Computed values

With HSE06, we obtain for an osmium-for-gallium substitution in InGaZnO₄ (space group P2/m, monoclinic) (ordered cation arrangement, most stable geometry at each charge q) (remark: the supercell may bias an open shell's anisotropy; not checked against measurements) a change in formation energy at a hydrostatic volume change of -1.5% (charge +2, Fermi level at the valence band top) of 165 meV, a change in formation energy at a hydrostatic volume change of +1.5% (charge +2, Fermi level at the valence band top) of -158 meV, a change in formation energy at -2% biaxial strain in the (001) plane (charge +2, Fermi level at the valence band top) of -71 meV, a change in formation energy at +2% biaxial strain in the (001) plane (charge +2, Fermi level at the valence band top) of 41 meV, a change in formation energy at -1% strain under uniaxial stress along [100] (charge +2, Fermi level at the valence band top) of 1 meV and a change in formation energy at +1% strain under uniaxial stress along [100] (charge +2, Fermi level at the valence band top) of -4 meV.

With GGA-PBEsol, we obtain for a vacancy of Rh in Rh (space group Fm-3m) (remark: this method missed its lab check) a change in formation energy at a hydrostatic volume change of -1.5% of -141 meV, a change in formation energy at a hydrostatic volume change of +1.5% of 125 meV, a change in formation energy at -2% biaxial strain in the (111) plane of -337 meV, a change in formation energy at +2% biaxial strain in the (111) plane of 193 meV, a change in formation energy at -1% strain under uniaxial stress along [100] of -42 meV and a change in formation energy at +1% strain under uniaxial stress along [100] of 28 meV.

With HSE06, we obtain for a manganese-for-silicon substitution in sinoite (Si₂N₂O) (lowest-energy structure taken separately for each charge) (remark: the supercell may bias an open shell's anisotropy; not checked against measurements) a change in formation energy at a hydrostatic volume change of -1.5% (charge -2, Fermi level at the valence band top) of 214 meV, a change in formation energy at a hydrostatic volume change of +1.5% (charge -2, Fermi level at the valence band top) of -222 meV, a change in formation energy at -2% biaxial strain in the (001) plane (charge -2, Fermi level at the valence band top) of 498 meV, a change in formation energy at +2% biaxial strain in the (001) plane (charge -2, Fermi level at the valence band top) of -574 meV, a change in formation energy at -1% strain under uniaxial stress along [100] (charge -2, Fermi level at the valence band top) of 138 meV and a change in formation energy at +1% strain under uniaxial stress along [100] (charge -2, Fermi level at the valence band top) of -156 meV.

Calculations on a missing scandium atom in C-type Sc₂O₃ (lowest-energy structure taken separately for each charge) with HSE06 (remark: not checked against measurements) yield a change in formation energy at a hydrostatic volume change of -1.5% (charge -3, Fermi level at the valence band top) of 174 meV, a change in formation energy at a hydrostatic volume change of +1.5% (charge -3, Fermi level at the valence band top) of -185 meV, a change in formation energy at -2% biaxial strain in the (001) plane in the most favourable orientation (charge -3, Fermi level at the valence band top) of 2 meV, a change in formation energy at +2% biaxial strain in the (001) plane in the most favourable orientation (charge -3, Fermi level at the valence band top) of -605 meV, a change in formation energy at -1% strain under uniaxial stress along [110] in the most favourable orientation (charge -3, Fermi level at the valence band top) of -34 meV and a change in formation energy at +1% strain under uniaxial stress along [110] in the most favourable orientation (charge -3, Fermi level at the valence band top) of -143 meV.

With HSE06, we obtain for interstitial H next to interstitial N in diamond cubic Si (space group Fd-3m) (in its lowest form at each charge) a change in formation energy at a hydrostatic volume change of -1.5% (charge 0) of 128 meV, a change in formation energy at a hydrostatic volume change of +1.5% (charge 0) of -126 meV, a change in formation energy at +2% biaxial strain in the (001) plane in the most favourable orientation (charge 0) of -217 meV, a change in formation energy at -1% strain under uniaxial stress along [110] in the most favourable orientation (charge 0) of -11 meV and a change in formation energy at +1% strain under uniaxial stress along [110] in the most favourable orientation (charge 0) of -113 meV.

Calculations on the hydrogen interstitial in zincblende ZnSe (lowest-energy structure taken separately for each charge) with HSE06 (remark: not checked against measurements) yield a change in formation energy at a hydrostatic volume change of -1.5% (charge -1, Fermi level at the valence band top) of 21 meV, a change in formation energy at a hydrostatic volume change of +1.5% (charge -1, Fermi level at the valence band top) of -26 meV, a change in formation energy at -2% biaxial strain in the (001) plane in the most favourable orientation (charge -1, Fermi level at the valence band top) of -43 meV, a change in formation energy at +2% biaxial strain in the (001) plane in the most favourable orientation (charge -1, Fermi level at the valence band top) of -128 meV, a change in formation energy at -1% strain under uniaxial stress along [110] in the most favourable orientation (charge -1, Fermi level at the valence band top) of -55 meV and a change in formation energy at +1% strain under uniaxial stress along [110] in the most favourable orientation (charge -1, Fermi level at the valence band top) of -41 meV.

With HSE06, we obtain for the oxygen-hydrogen pair (O_{As}–Hᵢ) in zincblende AlAs (lowest-energy structure taken separately for each charge) (remark: not checked against measurements) a change in formation energy at a hydrostatic volume change of -1.5% (charge +2, Fermi level at the valence band top) of 24 meV, a change in formation energy at a hydrostatic volume change of +1.5% (charge +2, Fermi level at the valence band top) of -31 meV, a change in formation energy at -2% biaxial strain in the (001) plane in the most favourable orientation (charge +2, Fermi level at the valence band top) of 10 meV, a change in formation energy at +2% biaxial strain in the (001) plane in the most favourable orientation (charge +2, Fermi level at the valence band top) of 118 meV, a change in formation energy at -1% strain under uniaxial stress along [110] in the most favourable orientation (charge +2, Fermi level at the valence band top) of 51 meV and a change in formation energy at +1% strain under uniaxial stress along [110] in the most favourable orientation (charge +2, Fermi level at the valence band top) of 29 meV.

With RPBE, we obtain for substitutional rhenium in hcp Co (space group P6₃/mmc, hexagonal) (remark: this method missed its lab check) a change in formation energy at a hydrostatic volume change of -1.5% of 52 meV, a change in formation energy at a hydrostatic volume change of +1.5% of -49 meV, a change in formation energy at -2% biaxial strain in the (001) plane of 151 meV, a change in formation energy at +2% biaxial strain in the (001) plane of -128 meV, a change in formation energy at -1% strain under uniaxial stress along [100] of 21 meV and a change in formation energy at +1% strain under uniaxial stress along [100] of -18 meV.

Calculations on substitutional sulfur in bcc Mo with GGA-PBEsol (remark: a doubtful electronic state; this method missed its lab check) yield a change in formation energy at a hydrostatic volume change of -1.5% of -105 meV, a change in formation energy at a hydrostatic volume change of +1.5% of 84 meV, a change in formation energy at -2% biaxial strain in the (110) plane in the most favourable orientation of -209 meV, a change in formation energy at +2% biaxial strain in the (110) plane in the most favourable orientation of 31 meV, a change in formation energy at -1% strain under uniaxial stress along [100] in the most favourable orientation of -42 meV and a change in formation energy at +1% strain under uniaxial stress along [100] in the most favourable orientation of 21 meV.

With HSE06, we obtain for the hydrogen-hydrogen pair (Hᵢ–Hᵢ) in sphalerite ZnTe (lowest-energy structure taken separately for each charge) (remark: not checked against measurements) a change in formation energy at a hydrostatic volume change of -1.5% (charge 0) of 28 meV, a change in formation energy at a hydrostatic volume change of +1.5% (charge 0) of -27 meV, a change in formation energy at -2% biaxial strain in the (001) plane in the most favourable orientation (charge 0) of 38 meV, a change in formation energy at +2% biaxial strain in the (001) plane in the most favourable orientation (charge 0) of -34 meV, a change in formation energy at -1% strain under uniaxial stress along [110] in the most favourable orientation (charge 0) of 8 meV and a change in formation energy at +1% strain under uniaxial stress along [110] in the most favourable orientation (charge 0) of -10 meV.

Calculations on a hafnium-for-aluminum substitution in corundum (Al₂O₃) (lowest-energy structure taken separately for each charge) with HSE06 (remark: the supercell may bias an open shell's anisotropy; not checked against measurements) yield a change in formation energy at a hydrostatic volume change of -1.5% (charge 0) of 276 meV, a change in formation energy at a hydrostatic volume change of +1.5% (charge 0) of -267 meV, a change in formation energy at -2% biaxial strain in the (001) plane (charge 0) of 763 meV, a change in formation energy at +2% biaxial strain in the (001) plane (charge 0) of -741 meV, a change in formation energy at -1% strain under uniaxial stress along [100] (charge 0) of 110 meV and a change in formation energy at +1% strain under uniaxial stress along [100] (charge 0) of -135 meV.

With HSE06, we obtain for the hydrogen-hydrogen pair (Hᵢ–Hᵢ) in HfO₂ (space group Pca2₁, orthorhombic) (lowest-energy structure taken separately for each charge) (remark: not checked against measurements) a change in formation energy at a hydrostatic volume change of -1.5% (charge 0) of 112 meV, a change in formation energy at a hydrostatic volume change of +1.5% (charge 0) of -106 meV, a change in formation energy at -2% biaxial strain in the (001) plane (charge 0) of 241 meV, a change in formation energy at +2% biaxial strain in the (001) plane (charge 0) of -248 meV, a change in formation energy at -1% strain under uniaxial stress along [100] (charge 0) of 33 meV and a change in formation energy at +1% strain under uniaxial stress along [100] (charge 0) of -36 meV.

Calculations on the carbon-oxygen pair (C_{Si}–O_{N}) in beta-Si₃N₄ (lowest-energy structure taken separately for each charge) with HSE06 (remark: the supercell may bias an open shell's anisotropy; not checked against measurements) yield a change in formation energy at a hydrostatic volume change of -1.5% (charge 0) of -138 meV, a change in formation energy at a hydrostatic volume change of +1.5% (charge 0) of 125 meV, a change in formation energy at -2% biaxial strain in the (001) plane (charge 0) of -89 meV, a change in formation energy at +2% biaxial strain in the (001) plane (charge 0) of -26 meV, a change in formation energy at -1% strain under uniaxial stress along [100] in the most favourable orientation (charge 0) of -113 meV and a change in formation energy at +1% strain under uniaxial stress along [100] in the most favourable orientation (charge 0) of -79 meV.

Calculations on substitutional tantalum in face-centered cubic Ag with GGA-PBEsol (remark: this method missed its lab check) yield a change in formation energy at a hydrostatic volume change of -1.5% of 13 meV, a change in formation energy at a hydrostatic volume change of +1.5% of -9 meV, a change in formation energy at -2% biaxial strain in the (111) plane of 22 meV, a change in formation energy at +2% biaxial strain in the (111) plane of 2 meV, a change in formation energy at -1% strain under uniaxial stress along [100] of 0 meV and a change in formation energy at +1% strain under uniaxial stress along [100] of -3 meV.

Calculations on N on P's site next to interstitial H in zinc-blende InP (space group F-43m) (in its lowest form at each charge) with HSE06 yield a change in formation energy at a hydrostatic volume change of -1.5% (charge +1, Fermi level at the valence band top) of -31 meV, a change in formation energy at a hydrostatic volume change of +1.5% (charge +1, Fermi level at the valence band top) of 27 meV, a change in formation energy at -2% biaxial strain in the (001) plane in the most favourable orientation (charge +1, Fermi level at the valence band top) of 19 meV, a change in formation energy at +2% biaxial strain in the (001) plane in the most favourable orientation (charge +1, Fermi level at the valence band top) of 146 meV, a change in formation energy at -1% strain under uniaxial stress along [110] in the most favourable orientation (charge +1, Fermi level at the valence band top) of 13 meV and a change in formation energy at +1% strain under uniaxial stress along [110] in the most favourable orientation (charge +1, Fermi level at the valence band top) of 9 meV.

With HSE06, we obtain for the carbon-vacancy pair (C_{B}–v_{B}) in zincblende BN (lowest-energy structure taken separately for each charge) (remark: not checked against measurements) a change in formation energy at a hydrostatic volume change of -1.5% (charge -1, Fermi level at the valence band top) of 7 meV, a change in formation energy at a hydrostatic volume change of +1.5% (charge -1, Fermi level at the valence band top) of -18 meV, a change in formation energy at -2% biaxial strain in the (001) plane in the most favourable orientation (charge -1, Fermi level at the valence band top) of -218 meV, a change in formation energy at +2% biaxial strain in the (001) plane in the most favourable orientation (charge -1, Fermi level at the valence band top) of -356 meV, a change in formation energy at -1% strain under uniaxial stress along [110] in the most favourable orientation (charge -1, Fermi level at the valence band top) of -108 meV and a change in formation energy at +1% strain under uniaxial stress along [110] in the most favourable orientation (charge -1, Fermi level at the valence band top) of -90 meV.